An N atom (in C6H20InN3; bonded to H, 2 C and In; donating an H bond to O; one of 2 alike) of reacted In(NMe2)3 (turned into C6H20InN3 (with H2 from the slab, on O)) on low-cristobalite SiO2 (101) facet terminated by single silanols at 4.9/nm² (surface coverage 0.61 nm⁻²) was studied in r2SCAN ΔSCF on r2SCAN+rVV10 geometries (remark: its lab check passed, but had no case like this; other products may be lower), where its core-level N 1s binding energy (from the vacuum level of the adsorbate-free surface, calibrated to one measured line) equals 406.12 eV.
The reaction In-O + H2O → In-OH + H-O of one molecule with one In-O bond in amorphous InGaZnO4 (lowest found in a search over such bonds) was studied in rev-vdW-DF2 on r2SCAN+rVV10 geometries (remark: the same calculation in r2SCAN+rVV10 missed its lab check on reaction energies; a learned potential made the glass; the search is unsure in glasses with a metal; the attacked bond doesn't fully break), where its reaction energy (from the free gas and the empty glass, negative if favourable) equals -0.43 eV.